Calculated properties

At the HSE06 ΔSCF level, a Si atom (bonded to 4 C at 1.74 to 1.90 Å; 2.8 Å from the defect's centre; 3.7 Å into the 4H-SiC from the interface at the Si face (0001) of 4H-SiC) at a Si vacancy (charge +1; spin moment 1 μB; 5.8 Å into the 4H-SiC from the interface at the Si face (0001) of 4H-SiC) in a stack of SiO2 on the basal planes of 4H-SiC (remark: atoms' shifts narrowly missed their lab check; one small model of the interface; the mean of any spin-split line; atoms move off their sites; the frozen core made Si's shifts 12% too large in test molecules) shows an E_B(Si 2p, with defect) − E_B(Si 2p, same atom without defect) of 0.53 eV.
At the HSE06 ΔSCF level, a Si atom (bonded to 1 H at 1.48 Å and 3 Si at 2.34 to 2.35 Å; bonded to the added H; 5.0 Å into the Si from the interface) at a Si vacancy with added 4 H (charge 0; 3.4 Å into the Si from the interface) in a stack of SiO2 on Si(001) (model 3) (remark: atoms' shifts narrowly missed their lab check; one small model of the interface; the frozen core made Si's shifts 12% too large in test molecules) shows a Si 2p binding energy shift with respect to the average in the interior of defect-free silicon of -0.05 eV.
According to r2SCAN ΔSCF on HSE06 geometries, a Si atom (bonded to 1 O at 1.67 Å, 1 N at 1.71 Å and 2 Si at 2.30 to 2.32 Å; bonded to the added N; 0.7 Å into the Si from the Si/SiO2 interface at the channel's upper face) at a Si dangling bond (backed by two Si and one O) with added NH2 (charge 0; 0.2 Å into the amorphous SiO2 from the Si/SiO2 interface at the channel's upper face) in a stack of HfO2/SiO2 gate stack on Si(001) (remark: atoms' shifts narrowly missed their lab check; one small model of the interface; the frozen core made Si's shifts 12% too large in test molecules) has an E_B(Si 2p, with defect) − E_B(Si 2p, same atom without defect) of 0.14 eV.